DFT results

Within r2SCAN+rVV10, an unsupported (-101) nanosheet comprising 6 cationic layers of m-HfO2 (P21/c) (bare) (remark: not checked against measurements) is found to have a mean cation Bader charge in cation layer 1 (counted from the surface, mean of both faces) of 2.57 e, a mean cation Bader charge in cation layer 2 (counted from the surface, mean of both faces) of 2.63 e and a mean cation Bader charge in cation layer 3 (counted from the surface, mean of both faces) of 2.66 e.

Within r2SCAN+rVV10, an unsupported (100) nanosheet comprising 7 cationic layers of m-ZrO2 (P21/c) (bare) (remark: not checked against measurements) is found to have a mean cation Bader charge in cation layer 1 (counted from the face with the higher vacuum level) of 2.58 e, a mean cation Bader charge in cation layer 2 (counted from the face with the higher vacuum level) of 2.66 e, a mean cation Bader charge in cation layer 3 (counted from the face with the higher vacuum level) of 2.67 e, a mean cation Bader charge in cation layer 4 (counted from the face with the higher vacuum level) of 2.67 e, a mean cation Bader charge in cation layer 5 (counted from the face with the higher vacuum level) of 2.67 e and a mean cation Bader charge in cation layer 6 (counted from the face with the higher vacuum level) of 2.64 e.

a vacuum-separated Hf0.5Zr0.5O2 (101) slab containing 8 cation planes and constructed from the non-centrosymmetric orthorhombic structure (space group Pca2_1) (polar axis c, Hf and Zr in alternate planes, with 1 H2O taken up on each face and 1 × (H⁺ taken off on the positive face and H⁺ added on the negative face) per 37 Å² cell) was studied in r2SCAN+rVV10 (remark: not checked against measurements), where its mean cation Bader charge in cation layer 1 (counted from the polarization's positive face) equals 2.61 e, its mean cation Bader charge in cation layer 2 (counted from the polarization's positive face) equals 2.65 e, its mean cation Bader charge in cation layer 3 (counted from the polarization's positive face) equals 2.68 e, its mean cation Bader charge in cation layer 4 (counted from the polarization's positive face) equals 2.67 e, its mean cation Bader charge in cation layer 5 (counted from the polarization's positive face) equals 2.67 e and its mean cation Bader charge in cation layer 6 (counted from the polarization's positive face) equals 2.67 e.